DFT-r2SCAN gives MgAuAl [F-43m] a width of the clear window above the lowest plasmon of 0.00 eV, a width of the hyperbolic range of photon energy of 0.00 eV, a chroma C* of 17, a lightness L* of 94, a redness a* of -5 and a yellowness b* of 16.
DFT-r2SCAN predicts that GaNdBa2O5 [P2_1] has a hydrostatic piezoelectric coefficient of 1.7 pC/N, a least principal strain coefficient in a field along the polar axis of -11.1 pC/N, a largest piezoelectric shear coefficient of 23.9 pC/N and a largest coupling of a shear thickness vibration of 9.1 %.